Formula; Space group; System; Functional; Remark; Strain perpendicular to the (110) plane [%]
stannite Cu2CdSnTe4; -; +1.2% biaxial strain in the (110) plane; DFT-r2SCAN; -; -0.914
tetragonal SrRhIrGe2; No. 119; +1.5% biaxial strain in the (110) plane; DFT-r2SCAN; -; -0.647
tetragonal Ti7Bi; No. 139; -1.5% biaxial strain in the (110) plane; DFT-r2SCAN; -; 0.829
chalcopyrite copper aluminum sulfide; -; +1% biaxial strain in the (110) plane; DFT-r2SCAN; -; -0.770
tetragonal Co2PdFe4; No. 107; -0.8% biaxial strain in the (110) plane; DFT-r2SCAN; -; 0.668
Mg3La4Ge; P4/mmm; +1.5% biaxial strain in the (110) plane; DFT-r2SCAN; -; -0.817
Ta6WMo; I4/mmm; +1% biaxial strain in the (110) plane; DFT-r2SCAN; -; -1.192
tetragonal HfTiGe; No. 129; +2% biaxial strain in the (110) plane; DFT-r2SCAN; -; -1.139
AuCu2Li; I-4m2; +0.8% biaxial strain in the (110) plane; DFT-r2SCAN; -; -0.592
BaSr2AlO4F; I4/mcm; -2.4% biaxial strain in the (110) plane; DFT-HSE06; -; 1.745
tetragonal Nb2Co3Al; No. 123; +4.5% biaxial strain in the (110) plane; DFT-r2SCAN; -; -5.138
InGa6P7; I-4m2; -1% biaxial strain in the (110) plane; DFT-HSE06; -; 0.903
ThCuPO; P4/nmm; -1% biaxial strain in the (110) plane; DFT-r2SCAN; -; 0.824
chalcopyrite copper gallium selenide; No. 122; +0.8% biaxial strain in the (110) plane; DFT-HSE06; -; -0.470
Au3AgIn3Sb2; I-4m2; -1% biaxial strain in the (110) plane; DFT-r2SCAN; -; 1.485
stannite Cu2HgGeS4; I-42m; -3% biaxial strain in the (110) plane; DFT-HSE06; -; 2.380
tetragonal Nb3Ni4; No. 139; +1.5% biaxial strain in the (110) plane; DFT-r2SCAN; -; -1.249
tetragonal Mg2RuCu; No. 123; +2% biaxial strain in the (110) plane; DFT-r2SCAN; -; -1.537
tetragonal Ti2Zr2O; No. 123; -0.8% biaxial strain in the (110) plane; DFT-r2SCAN; -; 0.666
tetragonal CoNi6Sb; No. 123; -0.5% biaxial strain in the (110) plane; DFT-r2SCAN; -; 0.425
tetragonal CsRbH2; No. 123; +2.4% biaxial strain in the (110) plane; DFT-PBEsol; -; -1.252
tetragonal K2CdSiTe4; No. 121; +2% biaxial strain in the (110) plane; DFT-HSE06; -; -1.210
tetragonal AgInGa5; No. 123; +1.2% biaxial strain in the (110) plane; DFT-r2SCAN; -; -2.477
Ba2ZnF6; I4/mmm; -1% biaxial strain in the (110) plane; DFT-HSE06; -; 1.032
tetragonal YFeCd5; No. 123; +1.6% biaxial strain in the (110) plane; DFT-PBEsol; not the ground state; -1.595
tetragonal Cu3SbSe4; No. 121; -1.5% biaxial strain in the (110) plane; DFT-r2SCAN; -; 1.460
MgY2Ni4Si3; P-4m2; +1.5% biaxial strain in the (110) plane; DFT-r2SCAN; -; -1.388
Fe6CoSi; P4/mmm; +0.5% biaxial strain in the (110) plane; DFT-PBEsol; -; -0.622